Simulation summary

compound  space group  system  theory  remark  result
heterostructure of monolayer WS2 on polar monolayer CuGaP2Se6  -  2×2 on 1×1 unit cells, mismatch taken up by the polar layer, its dipole directed away from WS2, which is on the side opposite the Cu atoms  rev-vdW-DF2  not checked against measurements; sensitive to the choice of valence shells  interlayer E_bind 17.34 meV/Å^2; interlayer separation measured between the facing planes of atoms 3.360 Å
bixbyite In2O3  Ia-3  Al on In's site next to Al on In's site, charge +1, spin 1/2, on the In site with 6 O at a mean 2.18 Å and the In site with 6 O at a mean 2.19 Å, about C1 symmetry, nucleus: O with 1 Al at 1.88 Å and 2 In at 2.32 to 2.34 Å, with the most spin  HSE06  -  Np↑ − Np↓ in the atom's PAW sphere 0.596 electrons
titanium(IV) carbide (TiC)  Fm-3m, #225  Y_{Ti} center  r2SCAN  not checked against measurements  solution energy of Y relative to bulk Y and bulk Ti 3.46 eV
rock-salt lead monoselenide  Fm-3m, #225  W_{i} center  r²SCAN+rVV10 with HSE06 band edges  a lower state may be missing; a further charge may be stable; this method missed its lab check  maximum stable charge state, q_max 4 e; lowest stable charge state q 2 e
(101)-oriented α-cristobalite SiO2 with a single-silanol surface concentration of 4.9 × 10¹⁴ cm⁻²  -  Fe atom (in C8H17FeN2; bonded to 2 N, and to 2 O of the surface) of the adsorbed product of the step O-H* + Fe(iPr-amd)2 → O-Fe(iPr-amd)* + HiPr-amd (iPr-amd = N,N'-diisopropylacetamidinato), θ = 0.61 nm⁻²  r²SCAN ΔSCF on r²SCAN+rVV10 geometries  not checked against measurements; the product may have lower forms; about the mean of a spin-split line; functionals disagree widely; less sure for a transition metal in a compound  initial-state contribution to the Fe 2p3/2 core-level shift relative to Fe bonded to 5 C in gas-phase Fe(CO)5 -1.91 eV
HfSiO4 on (001)-oriented Si  -  Si atom (bonded to 3 O at 1.60 to 1.65 Å and 1 Si at 2.39 Å; 1.3 Å from the defect's centre; 6.2 Å into the amorphous HfSiO4 from the interface) at an O vacancy (charge 0; 5.7 Å into the amorphous HfSiO4 from the interface) in a stack  PBEsol ΔSCF on HSE06 geometries  atoms' shifts narrowly missed their lab check; one small model of the interface; the frozen core made Si's shifts 12% too large in test molecules; includes this model's interface dipole  Si 2p core-level shift relative to the mean binding energy inside defect-free Si 2.29 eV; Si 2p core-level shift in the initial-state approximation, relative to the average for atoms inside the silicon in the absence of the defect 0.76 eV; final-state contribution to the Si 2p core-level shift relative to the mean line inside defect-free Si 1.53 eV
substitutional Sn at the Cu site of the coincident-site heterointerface between Al-terminated θ-phase CuAl2(001) and a two-layer graphene stack  -  1 solute per 1.08 nm², 3:20 surface-cell coincidence, twist 15°, graphene strain 3.5% and -0.4%  RPBE+D4  the same calculation in r2SCAN missed its lab check; an idealized interface, with no sites tried inside the graphene; its dispersion energy is unsure; its electronic state is unsure  change in ideal work of separation per segregant atom, Rice-Wang thermodynamic model, segregant on the CuAl2 fracture surface (negative if embrittling) -0.27 eV
monoclinic zirconium(IV) oxide  P2_1/c, #14  (Hf_{Zr} + Ge_{Zr}) complex, charge +1, spin 1/2, about C1 symmetry, nucleus: Hf with 7 O at 2.02 to 2.26 Å, part of the defect, 2.13 Å from the atom with the most spin  DD-PBE0 on HSE06 geometries  -  local spin population from Voronoi analysis -0.013 electrons
P42/nmc tetragonal Hf0.25Zr0.75O2, Al on 12.5% of cation sites, compensating O vacancies on 3.12% of O sites  -  zero external stress, random alloy modelled by one Zr21Hf7Al4O62 SQS  r²SCAN+rVV10  not checked against measurements; the tetragonal cell is distorted, and is tetragonal only on average  mean electronic dielectric constant 4.76
non-crystalline In–Ga–Zn oxide with [In]:[Ga]:[Zn] = 2:1:2  -  O atom (of a hydroxyl; neighbours Zn at 2.07 Å (which has 4 O), In at 2.27 Å (6 O), In at 2.37 Å (6 O); H at 0.970 Å; 0.97 Å from the defect) at interstitial H (charge +1; as a hydroxyl; nearest metals Zn at 2.4 Å, In at 2.7 Å, In at 2.7 Å, In at 2.8 Å and Zn at 2.9 Å)  HSE06 ΔSCF on r²SCAN geometries  a learned potential made the glass; without the cell's charged background, about 0.2 eV higher per unit of positive charge  ΔBE(O 1s) relative to the O mean in the defect-free film 1.64 eV
diamond (carbon)  -  (H_{i} + As_{C}) complex, total spin moment of 0 μB in the +2 charge state and 1 μB in the +1 charge state  DD-r²SCAN  the pair isn't bound at some charges  total mass-weighted distortion ΔQ (+2/+1) 1.33 amu^½ Å; largest atomic displacement between the +2 and +1 charge states 0.54 Å
clean (-111) face of HfO2 in the monoclinic phase  -  N atom (in C6H18N3Sn; bonded to 2 C and Sn) of the adsorbed product of the step Sn(NMe2)4 → Sn(NMe2)3* + NMe2*, θ = 0.76 nm⁻²  r²SCAN ΔSCF on r²SCAN+rVV10 geometries  its lab check passed, but had no case like this; the product may have lower forms  N 1s BE (vs. E_vac of the adsorbate-free surface, one-point calibration to experiment) 403.42 eV
Co  Fm-3m  adsorbed atomic H on the (111) surface, unreconstructed, with the B step (close-packed, with a triangular microfacet), on the vicinal (332) surface with terraces 11.3 Å wide, one H per 7.3 Å of step, with H at the step, in an fcc hollow, bonded to 2 Co of the step's edge and 1 Co of the terrace  PBEsol  converged only to about 0.04 eV  work function change relative to the clean surface 0.05 eV
clean Ge(001)-(2×1)  -  reaction SnCl2(g) → SnCl2* (addition to dangling bonds; the Sn atom bridges the two sites) at the two atoms of one dimer (bare Ge and bare Ge), A = 2.56 nm² per surface cell  rev-vdW-DF2//r²SCAN+rVV10  not checked against measurements; one of the step's bonds has already formed  ΔE_ads before reaction (negative if bound) -0.83 eV
amorphous In-Ga-O with In:Ga = 2:1  -  In atom (bonded to 6 O; 3.50 Å from the defect) at interstitial H (charge +1; as a hydroxyl; nearest metals In at 2.6 Å, In at 2.6 Å, In at 2.8 Å, Ga at 2.8 Å and Ga at 3.0 Å)  r2SCAN  such values missed their lab check, which had only other elements; a learned potential made the glass; the sign means little, as η is near 1  ¹¹⁵In NMR quadrupolar coupling parameter C_Q 211 MHz; ηQ 0.95
a-InGaZnO4 at a low density of 5.53 g/cm³  -  In atom (neighbours O at 2.14, 2.15, 2.18, 2.25 and 2.31 Å; nearest metal Ga at 3.13 Å; 2.06 Å from the defect) at an O vacancy with one H 2.1 Å away (charge 0; as H on metal; the missing O was bonded to 2 In and 1 Zn; the metals nearest to the vacant site are In at 2.1 Å, In at 2.1 Å, Zn at 2.4 Å, Zn at 3.6 Å and Zn at 3.6 Å)  r2SCAN  not checked against measurements; a learned potential made the glass; the structure isn't a minimum in HSE06; it may ionize in a larger cell; this method's Ga and In couplings were 30 to 70% too small in two measured radicals; the isotropic part lacks core polarization; this form is never the stable one in HSE06  ¹¹⁵In Fermi contact hyperfine coupling 1416 MHz; smallest-magnitude principal value of the ¹¹⁵In hyperfine tensor 1381 MHz; A_mid(¹¹⁵In) (hyperfine principal value of intermediate magnitude) 1383 MHz; principal hyperfine parameter Aii of ¹¹⁵In (largest in magnitude) 1484 MHz